Compound; Space group; System; Method; Remark; Result
NbWMo; P3m1; -; LDA; -; "electronic density of states near the Fermi level (within about 0.2 eV) 0.491 states/eV per atom; Fermi velocity averaged over the Fermi surface 7.878 10⁵ m/s"
CGe12Si3; P3m1; -; HISS; -; V/N 20.6 Å³ per atom
Sr2CN2F2; P-3m1; -1% uniaxial strain along [1-100]; HISS; -; calculated band-gap energy 5.60 eV
AgCuGa2Te2S2; C2; -; LDA; -; V/N 23.1 Å³ per atom
ZrPt2S5Se; P3m1; on the lattice of TiPt2S5Se; rVV10; without LO-TO splitting; maximum zone-center phonon frequency (no LO-TO splitting) 333 1/cm
AgCuAl2Te4; I-4; -; evGW0@r2SCAN; -; calculated direct gap E_g,dir 2.067 eV
Na2TlPO4; I-42m; -; r²SCAN; doubtful; directionally averaged hole effective mass (harmonic mean) 0.876 m₀
SiC; P42/mnm; -3% uniaxial strain along [100], other dimensions held; r2SCAN+D4; -; "elastic strain energy 12.11 meV/atom; σ (uniaxial, tension positive) -11.79 GPa"